FeNi5 (C2/m) / DFT (r2SCAN) / total magnetic moment per atom: 1.08 μ_B/atom
Ru2ZrHf (#225) / DFT (r2SCAN) / total magnetic moment per atom: 0.00 μ_B/atom
Zn2HgMgSe4 (#82) / DFT (r2SCAN) / total magnetic moment per atom: 0.00 μ_B/atom
AlIr2Mg (#225) / DFT (r2SCAN) / total magnetic moment per atom: 0.00 μ_B/atom